With SevenNet-l3i5 (machine-learned potential), we obtain for orthorhombic Re₅Ni in Cmmm (at a pressure of 7.5 GPa) a volume of 14.1 A^3/atom. Calculations on InGa2Sb3 in I-4m2 (+2.4% biaxial strain in the (100) plane) with PET-OMAD-S+D3(BJ) (machine-learned potential) (remark: without LO-TO splitting) yield an ω_max(Γ) of 210 cm^-1. Experimentally, GaP (F-43m) has a band gap of 2.25 eV (p-type). With r²SCAN, we obtain for GaP in R-3m a calculated band-gap energy of 1.03 eV. With HSE06@PBE, we obtain for an isolated sheet of Si₃C₅ (-1.6% in-plane biaxial strain) a calculated band-gap energy of 1.40 eV. With GGA-PBEsol, we obtain for monoclinic In₂Ga₃AlSb₆ in Cm a formation energy per atom of -0.08 eV/atom. Calculations on monoclinic TiNbMo₂ in C2/m (shear strain of +1.5% between the [001] and [010] directions) with GGA-PBEsol yield a calculated band-gap energy of 0.00 eV. With GGA-PBEsol, we obtain for In2GaP3 in I-4m2 a single-crystal elastic constant C33 of 105.9 GPa, a single-crystal elastic constant C44 of 48.05 GPa, a ν_VRH of 0.279, a calculated Vickers hardness (empirical relation) of 5.592 GPa, a longitudinal sound speed in the polycrystalline material of 5.120 km/s and an aggregate shear-wave velocity VS of 2.834 km/s. Calculations on orthorhombic In₃GaSe₄ in Cmmm (in the unit cell of In₃GaTe₄) with PET-MAD-S 1.6 (machine-learned potential) yield a lowest zone-center optical phonon frequency (negative if imaginary) of -94.49 cm^-1.